First-principles data

Task: estimate the PBEsol result for Sc5Pt4Zn in P4/mmm, no. 123.
Answer: electronic density of states near the Fermi level (within about 0.2 eV) 0.589 states/eV per atom

Q: What does HSE12 give for the (100) LiBaGaP2 surface in C2/m, no. 12 (10.8 Å thin film)?
A: The CBM depth below vacuum is 2.4 eV.

Task: estimate the r2SCAN result for an In dopant on a Sn site (next to 5 S and 1 Te) in Sn4S6SeTe in Cm, no. 8 (1/8 substitution).
Answer: substitution energy 0.1 eV

Task: estimate the r2SCAN result for a neutral S vacancy defect (site 3 of 3) in Ni2GaS3 in Cc, no. 9 (supercell size: 36 atoms).
Answer: mean outward relaxation of the nearest neighbours around the defect -0.602 Å and maximum host-atom displacement 0.664 Å